Computed values

## Cd2 Hg3 Te7 Zn2 [P1], Au at the Hg position (site 3 of 3), 1 out of 6
HSE06 results
remark: doubtful: it includes the strain energy of another functional's geometry
substitution energy: 1.1 eV

## alpha-Sr2VO4 [I4/mmm], Lu substituting for Sr, 1 in 10
r2SCAN+D3(BJ) results
remark: doubtful: it includes the strain energy of another functional's geometry
substitution energy: -1.1 eV

## strontium carbonate [Imm2], Si at the C position, 1 out of 8
MS0 results
remark: doubtful: it includes the strain energy of another functional's geometry
substitution energy: -1.6 eV

## gamma′-tetracobalt nitride, Se at the N position, 1 out of 8
MACE-MPA-0 (machine-learned potential) results
remark: doubtful: a label or description may not fit the structure that was computed
substitution energy: 2.8 eV

## In1 N2 Zr3 [P6$_{3}$/mmc], P at the N position, 1 out of 12
SevenNet-l3i5 (machine-learned potential) results
substitution energy: 1.4 eV

## As3 B7 P2 Sb2 [R3m], N at the P position (site 1 of 2), 1 out of 6
PBEsol results
substitution energy: 2.2 eV

## S8 Sn1 Ti2 Zr1 [P2/m], Ga at the Sn position, 1 out of 4
HSE06+D3(BJ) results
remark: doubtful: it includes the strain energy of another functional's geometry
substitution energy: 0.5 eV

## Ti2Co4Al3 [P-3m1], Sn substituting for Al (14-fold site), 1 in 12
MACE-MPA-0 (machine-learned potential) results
substitution energy: 1.3 eV

## CaF2-type platinum dialuminide, Sn at the Pt position, 1 out of 16
PBEsol results
remark: doubtful
substitution energy: 2.6 eV

## TiSn3S6Te2 [P3m1], Cl substituting for S (site 3 of 6), 1 in 24
LDA results
remark: doubtful: it includes the strain energy of another functional's geometry
substitution energy: -0.3 eV

## Pb6 S1 Te5 [P$\bar{1}$], Sb at the Pb position (next to 1 S and 5 Te), 1 out of 12
HSE06 results
remark: doubtful: it includes the strain energy of another functional's geometry
substitution energy: 1.5 eV

## Cu1 La1 Mg1 Zn1 [F$\bar{4}$3m], Ca at the Mg position, 1 out of 8
HSE06 results
remark: doubtful
substitution energy: 0.4 eV